Computed values

orthorhombic zirconium cobalt silicide (ZrCoSi) (Pnma, #62), (1 0 0) surface plane, 16.0 Å thin film; r²SCAN; surface energy γ: 2.42 J/m^2
orthorhombic dimagnesium silicide (Pnma, #62), (0 0 1) surface plane, 16.0 Å thin film; optB86b-vdW (remark: doubtful: it includes the strain energy of another functional's geometry); surface energy γ: 0.93 J/m^2
monoclinic scandium cobalt titanium silicide (ScCoTiSi2) (C2/m, #12), (0 1 0) surface plane, 7.7 Å thin film; GAM (remark: doubtful: it includes the strain energy of another functional's geometry); surface energy γ: 2.57 J/m^2
orthorhombic intermetallic Ta6W5Al (Immm, #71), (0 0 1) surface plane, 20.5 Å thin film; EAM (force field); surface energy γ: 2.33 J/m^2
Pd5Te (Cmmm), (010) surface, 11.5 Å film; HSE (remark: doubtful: it includes the strain energy of another functional's geometry); surface energy γ: 1.35 J/m^2
TiAl2 (Pmmn), (010) surface, 3.7 Å film; SevenNet-0 (machine-learned potential); surface energy γ: 1.32 J/m^2
tetragonal intermetallic ScPd2In7 (I4/mmm, #139), (1 0 0) surface plane, 9.0 Å thin film; HSE (remark: doubtful: it includes the strain energy of another functional's geometry); surface energy γ: 0.86 J/m^2
monoclinic Br2 Cs2 I4 Ta1 (C2/m, #12), (1 1 0) surface plane, 12.9 Å thin film; HSE (remark: doubtful: it includes the strain energy of another functional's geometry); surface energy γ: 0.04 J/m^2
tetragonal sodium magnesium aluminum sulfide (NaMg2AlS4) (I-42m, #121), (1 0 0) surface plane, 12.0 Å thin film; r²SCAN+rVV10; surface energy γ: 0.89 J/m^2
tetragonal calcium magnesium antimonide (CaMgSb) (I4/mmm, #139), (1 0 0) surface plane, 8.8 Å thin film; MS-PBEl (remark: doubtful: it includes the strain energy of another functional's geometry); surface energy γ: 0.76 J/m^2
tetragonal intermetallic MgAg2Cu (I4/mmm, #139), (1 0 0) surface plane, 4.0 Å thin film; EAM (force field); surface energy γ: 0.82 J/m^2
rhombohedral lanthanum ruthenium aluminum oxide (La2RuAlO6) (R-3, #148), (11-20) surface plane, 8.3 Å thin film; r²SCAN+D3(BJ)-ATM (remark: doubtful: it includes the strain energy of another functional's geometry); surface energy γ: 1.52 J/m^2
Sr2TaN3 (C2/c), (001) surface, 18.7 Å film; r²SCAN; surface energy γ: 0.98 J/m^2
tetragonal intermetallic Ti3NbRu4 (P4/mmm, #123), (1 1 0) surface plane, 6.5 Å thin film; GGA-PBEsol; surface energy γ: 2.72 J/m^2
CaTiF6 (Fm-3m), (001) surface, 12.3 Å film; BEEF-vdW (remark: doubtful: it includes the strain energy of another functional's geometry); surface energy γ: 0.33 J/m^2
tetragonal intermetallic TiPt (P4/mmm, #123), (1 1 0) surface plane, 17.7 Å thin film; HSE (remark: doubtful: it includes the strain energy of another functional's geometry); surface energy γ: 2.35 J/m^2